We ran hybrid DFT (HSE06) on Rb$_2$(Cl$_3$)(ClO$_4$) (#121) and found that its volume per atom is 25.8 A^3/atom.

When iron tetraphosphide (#15) is calculated with DFT (r2SCAN), the ε(0) is 19.4.